{"compound": "Sr4P2BrI", "space_group": "No. 166", "method": "PET-OMat-S (machine-learned potential)", "Hill-averaged shear modulus G_H [GPa]": 17.17, "Young's modulus (Voigt–Reuss–Hill average) [GPa]": 42.87, "c11 [GPa]": 58.81, "c12 [GPa]": 16.04, "c13 [GPa]": 16.50, "c33 [GPa]": 42.36}
{"compound": "AgGaTe2O8", "space_group": "No. 12", "method": "MACE-MPA-0 (machine-learned potential)", "Hill-averaged shear modulus G_H [GPa]": 17.02, "Young's modulus (Voigt–Reuss–Hill average) [GPa]": 44.14, "VRH Poisson's ratio": 0.297, "aggregate compressional wave velocity V_P [km s⁻¹]": 3.494, "transverse sound velocity v_t of the polycrystalline aggregate [km s⁻¹]": 1.877, "θ_D from elastic constants [K]": 247.3}